Simulation summary

PO* + * → O* + P* on Pt(111), with * a surface site | optB88-vdW//rev-vdW-DF2 (remark: not checked against measurements) | energy change of the surface reaction, each species adsorbed on its own: 1.06 eV
*CH3OH → *CH3O + *H on C6H6*-precovered Mo(321), 1.2 C6H6* nm⁻², 1.67 nm² surface supercell | RPBE//rev-vdW-DF2 (remark: not checked against measurements) | energy change of the surface reaction, each species adsorbed on its own: -1.72 eV
hydrogen-terminated germanium (110) with one Ge-H bond per top-layer atom, etch step (*Ge)(*GeH)2GeH + Br2(g) → (*GeH)2GeHBr + *GeBr (Br2 breaking the Ge-Ge back bond), 1.36 nm² supercell | r2SCAN+rVV10 (remark: not checked against measurements) | energy change on forming the product from the separated reactants: -1.59 eV
(0001)-oriented SiO2 in the α-quartz phase with an uncovered, siloxane-bridged surface, reaction MeOH → OMe* + H* (dissociative adsorption), 1.44 nm² surface cell | HSE06-D3(BJ)//r2SCAN+rVV10 (remark: not checked against measurements) | ΔE from the isolated reactants to the product at the lowest-energy site found: -0.71 eV
HCOOH* → HCO* + OH* step on acac-precovered Ir(211) (1.6 acac nm⁻²), 1.82 nm² cell, acac: acetylacetonate | RPBE//rev-vdW-DF2 (remark: not checked against measurements; the layer rearranges into a lower form than its reference; the layer has a lower arrangement that the search missed; the search may have missed a lower arrangement of the layer) | energy change of the surface reaction, each species adsorbed on its own: -0.82 eV
SiH2Br2* → SiH2Br* + Br* step on ZrSi2(021) with Si termination and axes c < a < b | RPBE//rev-vdW-DF2 (remark: not checked against measurements) | energy change of the surface reaction, each species adsorbed on its own: -1.42 eV
Al(CH3)Cl2* → Al(CH3)Cl* + Cl* on Al/Cu-terminated η2-CuAl(001) (axes b < c < a) | optB88-vdW//rev-vdW-DF2 (remark: this method puts whole depositions too far uphill) | energy change of the surface reaction, each species adsorbed on its own: 0.18 eV
reaction N2H4* → 2 NH2* on Ru(0001) precovered with 2.0 tmm per nm², 1.02 nm² cell, tmm: trimethylenemethane | optB88-vdW//rev-vdW-DF2 (remark: not checked against measurements) | energy change of the surface reaction, each species adsorbed on its own: -1.86 eV
dissociation of adsorbed CpH into adsorbed Cp and H on the Al-terminated NiAl(100) surface | optB88-vdW//rev-vdW-DF2 (remark: not checked against measurements) | energy change of the surface reaction, each species adsorbed on its own: -0.10 eV
(100) LiF surface, ligand transfer F* + Ga(NMe2)3 → NMe2* + GaF(NMe2)2, which hands NMe2 to a top Li atom (originally bonded to 5 F), surface unit cell of 1.18 nm² | ωB97M-V//r2SCAN+rVV10 (remark: not checked against measurements; the product has a lower form) | reaction energy ΔE = E(separated products) − E(separated reactants): 3.17 eV
the reaction H2O2* → 2 OH* on Rh(111) precovered with 1.3 hfac per nm², 1.57 nm² cell, hfac: hexafluoroacetylacetonate | optB88-vdW//rev-vdW-DF2 (remark: not checked against measurements; an adsorbed state may be short-lived) | energy change of the surface reaction, each species adsorbed on its own: -2.77 eV
SiHCH2CHCH2* dissociation to SiCH2CHCH2* and H* on NiSi(010) with mixed Ni/Si termination (indexed with b < a < c) | optB88-vdW//rev-vdW-DF2 (remark: not checked against measurements) | energy change of the surface reaction, each species adsorbed on its own: 0.05 eV
reaction Ti(N(CH3)2)2(Cp)* → Ti(N(CH3)2)(Cp)* + N(CH3)2* on Si/Ti-terminated C54-TiSi2(131) (axes a < b < c) | r2SCAN+rVV10//rev-vdW-DF2 (remark: this method puts whole depositions too far uphill) | energy change of the surface reaction, each species adsorbed on its own: -0.47 eV
clean Ga-adatom GaN(0001)-(2×2) surface, reaction Zn(C2H5)2(g) → ZnC2H5* + C2H5* (dissociative adsorption; ZnC2H5 goes to the Ga rest atom and C2H5 to the Ga adatom) at an adatom and the nearest rest atom (bare Ga and bare Ga), surface cell area 1.05 nm² | r2SCAN+rVV10 (remark: not checked against measurements; one fragment hasn't reached its own site; other bonds change too) | E(product) − E(separated reactants): -2.15 eV
CH2N(CH2)CH2CH2N* → CH2CH2N(CH2)CH2* + N* on the Al-terminated Ni2Al3(10-11) surface | r2SCAN+rVV10//rev-vdW-DF2 (remark: not checked against measurements) | energy change of the surface reaction, each species adsorbed on its own: -0.85 eV
dissociation step Mo(NH2)(PF3)(ad) → Mo(PF3)(ad) + NH2(ad) on β-Mo2N(001) with mixed Mo/N termination | RPBE//rev-vdW-DF2 (remark: this method puts whole depositions too far uphill) | energy change of the surface reaction, each species adsorbed on its own: 0.70 eV